Simulation summary

compound  symmetry  system  method  remark  ²⁷Al isotropic hyperfine coupling constant [MHz]  ²⁷Al anisotropic hyperfine constant b (A∥ = a + 2b) [MHz]
alpha-Al2O3  R-3c  Ca on Al's site next to Ca on Al's site, charge -1, spin 1/2, about C1 symmetry, nucleus: Al with 6 O at 1.85 to 1.98 Å, 2.76 Å from the atom with the most spin  DD-PBE0 on HSE06 geometries  the isotropic part lacks core polarization  -11.4  0.70